compound; space group; functional; result
NaBiHf2O6; R3; MACE-MPA-0 (machine-learned potential); "arithmetic mean of the Voigt and Reuss shear moduli 68.62 GPa; Young's modulus E in the Hill approximation 172.9 GPa; second-order elastic constant C11 231.6 GPa; second-order elastic constant C12 93.24 GPa; second-order elastic constant C13 68.01 GPa; second-order elastic constant C33 175.4 GPa"
Sc3In2YN6; P2/m; DFT (PBEsol); "arithmetic mean of the Voigt and Reuss shear moduli 118.6 GPa; Young's modulus E in the Hill approximation 294.6 GPa; VRH Poisson's ratio 0.242; polycrystalline longitudinal elastic wave velocity v_l 7.571 km/s; polycrystalline transverse sound velocity 4.417 km/s"